First-principles data

With r2SCAN, we obtain for TaAlW2 (Fm-3m) a crystallographic density Dx of 14.86 g/cm^3, a mean nearest-neighbor separation of 2.754 angstrom, a lattice constant a of 6.360 angstrom and an average of the 8 shortest interatomic distances from the Al site of 2.754 angstrom.

Calculations on V2CuLiMg2O8 (Amm2, orthorhombic) with r2SCAN yield a crystallographic density Dx of 3.821 g/cm^3, a mean nearest-neighbor separation of 1.799 angstrom, a lattice constant a of 6.231 angstrom, a b lattice parameter of 5.660 angstrom, a lattice parameter c of 8.601 angstrom and a mean interatomic distance between copper and its 4 nearest neighbouring atoms of 2.043 angstrom.